First-principles data

Calculations on MoSeTe (space group P-6m2) with LDA yield a hole conductivity effective mass (directional harmonic mean) of 0.756 mₑ.

Calculations on Mg3CdZn2O6 (space group Cm) with mBJ (remark: doubtful) yield a hole conductivity effective mass (directional harmonic mean) of 1.691 mₑ.